Task: estimate the ωB97M-V//r2SCAN+rVV10 result for the etch step (*CH2)(*O)2SiF + HF(g) + NH3(g) → (*O)2SiF2 + *CH3 + NH3(g) (HF breaking the Si-C back bond, with NH3 as the proton's relay; CH2 in place of one of the site's O neighbours) on SiO2(101) (α-cristobalite) with a surface hydroxyl density of 4.9 nm⁻² in the form of single silanols (simulation cell with a 1.63 nm² cross-section parallel to the surface) (remark: r2SCAN+rVV10 missed its lab check on barriers).
Answer: activation energy from the adsorbed state 2.26 eV, TS energy relative to separated reactants 0.87 eV and reverse reaction barrier with the products still adsorbed 1.92 eV

Task: estimate the LAK on r2SCAN geometries result for an In atom (with a share of the trapped electrons; neighbours O at 2.17, 2.26, 2.30 and 2.36 Å; nearest metal Zn at 2.75 Å; 2.96 Å from the defect) at interstitial H (charge -1; as a hydroxyl; nearest metals In at 2.5 Å, In at 2.6 Å, Zn at 2.6 Å, Zn at 2.7 Å and Zn at 2.7 Å) in amorphous mixed oxide of indium, gallium and zinc in the atomic proportions 3:1:2 (remark: such values missed their lab check, which had only other elements; a learned potential made the glass; metals trap two of the electrons, and in HSE06 such forms are almost never as stable as charge +1; includes a lasting rearrangement of the glass).
Answer: ¹¹⁵In C_Q -249 MHz and asymmetry ηQ of the quadrupole coupling tensor 0.77